DFT results

crystal & space group & method & calculated smallest direct gap [eV] & bandgap calculated with spin–orbit coupling (SOC) [eV] \\
\hline
TlCoZrS3 & P21/m, #11 & HSE06 & 1.18 & 1.08 \\